Simulation summary

Q: What does rVV10 give for beryllium mercury sulfide (BeHg$_3$S$_4$) [I$\bar{4}$2m]?
A: The elastic constant C$_{33}$ is 75.55 GPa, the elastic constant C$_{44}$ is 25.99 GPa, the Hill-averaged Poisson ratio is 0.352, the longitudinal sound velocity v$_l$ (polycrystalline) is 3.628 km s⁻¹, the polycrystalline shear wave velocity is 1.731 km s⁻¹ and the elastic Debye temperature θ$_D$ is 203.2 K.

Q: What does HSE06 give for CdO [P63/m] (remark: doubtful: it includes the strain energy of another functional's geometry)?
A: The enthalpy of formation is -1.0 eV/atom.
When CdO (cubic, Fm-3m) is measured, the formation enthalpy is -258.4 kJ/mol (298 K).

Task: estimate the OFR2 result for Mo2SnN [R3m].
Answer: enthalpy of formation -0.1 eV/atom

Task: estimate the GGA-PBEsol result for zirconium monosilicide [Fm$\bar{3}$m].
Answer: B$_0$ 121 GPa